Simulation summary

Zr2Ti2CoIrSi4 (space group C222) by r2SCAN (remark: without LO-TO splitting) -> highest phonon wavenumber at q = 0 (without LO–TO splitting) 521 1/cm
wurtzite BeO (space group P63mc), +4.5% shear strain between [1-100] and [11-20] by PBEsol (remark: without LO-TO splitting) -> highest phonon wavenumber at q = 0 (without LO–TO splitting) 872 1/cm; vs experiment: unstrained BeO (bromellite, P63mc): highest zone-centre phonon = 1097 cm⁻¹ (Raman)
PbAl2Br6 (space group R3) by LDA (remark: without LO-TO splitting) -> highest phonon wavenumber at q = 0 (without LO–TO splitting) 476 1/cm
Pt3MgS8 (space group R-3m) by rVV10 (remark: without LO-TO splitting) -> highest phonon wavenumber at q = 0 (without LO–TO splitting) 327 1/cm
NiV (space group P4/mmm) by HISS (remark: without LO-TO splitting) -> highest phonon wavenumber at q = 0 (without LO–TO splitting) 311 1/cm
NbTa2Si6 (space group C222) by PBEsol (remark: without LO-TO splitting) -> highest phonon wavenumber at q = 0 (without LO–TO splitting) 407 1/cm
ZrTaSi (space group Imma) by PBEsol (remark: without LO-TO splitting) -> highest phonon wavenumber at q = 0 (without LO–TO splitting) 428 1/cm
BiCu2LaO2Se2 (space group P4mm), +1% biaxial strain in the (100) plane by PBEsol (remark: without LO-TO splitting) -> highest phonon wavenumber at q = 0 (without LO–TO splitting) 419 1/cm